am-Al2O3 with a surface OH concentration of 7.2 per nm², C atom (bonded to 2 C and Si) of intact adsorbed SiPh(OMe)3, surface concentration Γ = 0.45 nm⁻² by PBEsol ΔSCF on r2SCAN+rVV10 geometries (remark: its lab check passed, but had no case like this; one small patch, and a learned potential made the glass; the surface is metastable, as it has a lower form) => core-level C 1s binding energy (from the vacuum level of the adsorbate-free surface, calibrated to one measured line) 289.91 eV
amorphous SiO2 with 4.1 F atoms/nm², C atom (bonded to N and 3 C; one of 2 alike) of intact adsorbed Mo(NtBu)2(NMe2)2, surface concentration Γ = 0.69 nm⁻² by HSE06 ΔSCF on r2SCAN+rVV10 geometries (remark: its lab check passed, but had no case like this; one small patch, and a learned potential made the glass; the surface is metastable, as it has a lower form) => core-level C 1s binding energy (from the vacuum level of the adsorbate-free surface, calibrated to one measured line) 291.89 eV